Computed values

Within LDA (VWN), B1 scandium nitride (110) (thickness t = 15.8 Å) is found to have a calculated bandgap energy of 0.0 eV. Experimentally, bulk ScN (Fm-3m) has a band gap of 0.9 eV.
Al4RuMo (space group Cmmm) was studied in DFT-PBE, where its density of states N(E) averaged over approximately E_F ± 0.2 eV equals 0.924 states/eV per atom, its G_H equals 40.78 GPa, its Hill-averaged Young's modulus equals 112.1 GPa, its Poisson's ratio (Voigt–Reuss–Hill average) equals 0.375, its longitudinal wave velocity of the polycrystalline aggregate equals 5.964 km s⁻¹ and its v_t (polycrystal) equals 2.670 km s⁻¹.
Within DFT-r2SCAN, Sn substituting for Al (site 1 of 3) in Al6P2NAs3 (space group P31m) (1 in 18) is found to have a calculated maximum gap around the Fermi energy of 0.835 eV and a calculated occupied-unoccupied gap of 0.000 eV.
Within DFT-HSE06, HgCdTe2 (11-20) (space group R3m) (thickness t = 9.4 Å) is found to have an EA of 3.9 eV.